Simulation summary

crystal & symmetry & case & theory & remark & result \\
\hline
AgVO3 & P1 & Hg substituting for Ag (site 2 of 4), 1 in 8 & GGA-PBEsol & doubtful: it relaxed to a cell whose proportions differ from the given one's by over 8% & total spin magnetic moment of the cell 0.999 μB; highest spin moment of any atom 0.166 μB \\
Ba₃Fe₃Si₂TaO₁₄ & P321 & V_Si×, 46-atom cell & r2SCAN+rVV10 & not the ground state & total spin magnetic moment of the cell 28 μB; highest spin moment of any atom 3.879 μB \\
LuY₂La₃O₉ & P3m1 & N_O (next to 2 La, 1 Lu and 1 Y), 3.7% N & GGA-PBEsol & - & total spin magnetic moment of the cell 1 μB; highest spin moment of any atom 0.683 μB \\
tavorite FeSO₄F & C2/c & Mn_Fe, 1 in 4 & MGGAC & not the ground state & total spin magnetic moment of the cell 19 μB; highest spin moment of any atom 4.318 μB \\
scheelite-type yttrium vanadate & I4₁/a & v_O×, 24-atom cell & PBEsol+SOC & - & total spin magnetic moment of the cell 1.998 μB; highest spin moment of any atom 1.429 μB; maximum on-site orbital magnetic moment (absolute value) 0.023 μB \\
ordered Hf₀.₅Zr₀.₅S₂ & C2/c & V_Zr×, 36-atom cell & r2SCAN+D3(BJ)-ATM & doubtful: the moment doesn't fit the electron count, so bands are partly filled on this k-mesh & total spin magnetic moment of the cell 1.006 μB; highest spin moment of any atom 0.317 μB \\
La2CoCrO6 & R-3 & neutral Cr vacancy, 40-atom cell & PBEsol+SOC & - & total spin magnetic moment of the cell 6.021 μB; highest spin moment of any atom 2.087 μB; maximum on-site orbital magnetic moment (absolute value) 0.028 μB \\
Zn₃CdMg₂S₆ & Cm & Br_S (next to 2 Cd and 2 Zn), 1 in 12 & LDA & doubtful: the moment doesn't fit the electron count, so bands are partly filled on this k-mesh & total spin magnetic moment of the cell 0.524 μB; highest spin moment of any atom 0.043 μB \\
RuZr₂Sr₃O₉ & P4/mmm & Y_Sr (site 1 of 2), 1 in 6 & HSE12s & doubtful & total spin magnetic moment of the cell 3 μB \\
Zn₃MgS₂Te₂ & P3m1 & Cu_Mg (next to 3 S and 1 Te), 1 in 6 & SCAN+rVV10 & doubtful & total spin magnetic moment of the cell 0.320 μB; highest spin moment of any atom 0.050 μB \\
barium iron tantalate & P4/mmm & N_O (next to 2 Ta), 1 in 24 & AM05 & not the ground state; doubtful & total spin magnetic moment of the cell 15.89 μB \\
ordered Cd₀.₂₅Zn₀.₇₅Se & P4̄m2 & Sb_Zn (site 1 of 2), 4.17% Sb & GGA-PBEsol & doubtful & total spin magnetic moment of the cell 0.250 μB; highest spin moment of any atom 0.074 μB \\